According to DFT-PBEsol, BaSi6N8O in Imm2 (-3.6% biaxial strain in the (001) plane, other dimensions held) has a softest optical mode frequency at q = 0 (negative if unstable) of 78.44 1/cm, a mean clamped-ion dielectric constant of 4.329 and a long-wavelength refractive index n∞ averaged over polarisation directions of 2.081.

According to optB88-vdW, Li3LaSb2 in P-3m1 (on the lattice of Li3LaBi2) has a softest optical mode frequency at q = 0 (negative if unstable) of 81.89 1/cm.

At the hybrid DFT (HSE06) level, B4NiW3 in Cm, no. 8 (+5.4% [100]/[010] shear strain) shows a softest optical mode frequency at q = 0 (negative if unstable) of 96.32 1/cm.

According to optPBE-vdW, 1T-palladium diselenide (external pressure of 4 GPa) (remark: doubtful: the k-mesh, or the interpolation on it, may be too coarse) has a softest optical mode frequency at q = 0 (negative if unstable) of 106.2 1/cm.

According to DFT-PBEsol, ZrGa7 in Fm-3m has a softest optical mode frequency at q = 0 (negative if unstable) of -25.29 1/cm.

At the MACE-MPA-0 (machine-learned potential) level, B3N5Sc2 in Imm2, no. 44 shows a softest optical mode frequency at q = 0 (negative if unstable) of 160.1 1/cm.

According to PET-OMat-S (machine-learned potential), Ni6SnTa in P4/mmm, no. 123 (ε_biax = -1% in the (110) plane) has a softest optical mode frequency at q = 0 (negative if unstable) of 114.2 1/cm.

According to BEEF-vdW, GaMgPdY in F-43m, no. 216 has a softest optical mode frequency at q = 0 (negative if unstable) of 84.11 1/cm.